Task: estimate the the study of a defect in DD-RSH-CAM (with r²SCAN's lattice and size correction) result for an In atom occupying a Si lattice site in forsterite (Mg2SiO4).
Answer: donor level below the CBM (DD-RSH-CAM) 6.99 eV, E_A − E_VBM of the defect (DD-RSH-CAM) 3.39 eV and depth of the deepest CTL from the closest band edge (DD-RSH-CAM functional) 3.39 eV

Q: What does r²SCAN+rVV10 give for a neutral Ag-site vacancy in chalcopyrite AgAlSe2 (Ag-rich)?
A: The defect formation energy is 0.9 eV.

Task: estimate the DFT-HSE06 result for monoclinic Zn2Sn2Sb3P in C2, no. 5.
Answer: calculated bandgap energy 0.6 eV

Q: What does DFT-r2SCAN give for V2Cu3Sb4 in P63/mmc (no spin)?
A: The incompressibility is 113 GPa.

Task: estimate the r²SCAN+rVV10 result for monoclinic BiInS3(20-1) surface in P21/m, no. 11.
Answer: γ_surf 0.5 J m-2

Task: estimate the DFT-r2SCAN result for Ni2Co3O8 in C2/m.
Answer: modulus of rigidity 94 GPa and Young modulus 241 GPa

Q: What does DFT-r2SCAN give for rhombohedral Fe3Ga2 in R-3m, no. 166?
A: The density is 7.45 g/cm³, the energy relative to competing phases is 63 meV atom⁻¹, the E_coh is 3.99 eV atom⁻¹ and the DOS(E_F) is 0.47 per eV per atom.

Task: estimate the DFT-r2SCAN result for He in an interstitial position in α-Zr5Si4.
Answer: E_b of one added He atom -2.15 eV, effective volume of one added helium atom 5.4 Å³ and change in the cell's net magnetic moment due to a single helium interstitial 0.00 Bohr magnetons

Q: What does DFT-r2SCAN give for orthorhombic Zr4SnC2 in Cmcm, no. 63?
A: The incompressibility is 156 GPa.

Task: estimate the optB86b-vdW result for monoclinic ZnBeSi2N4 in Pc, no. 7.
Answer: density 4.12 g/cm³ and energy relative to competing phases 28 meV atom⁻¹

Q: What does DFT-r2SCAN give for tetragonal SrGaAlSe4 in P4/nbm, no. 125?
A: The E_form is -1.4 eV atom⁻¹.

Task: estimate the DFT-HSE06 result for orthorhombic Ag(C6H6)(ClO4) in Cmcm, no. 63.
Answer: calculated E_g^dir 4.47 eV and calculated fundamental gap including spin–orbit effects 4.29 eV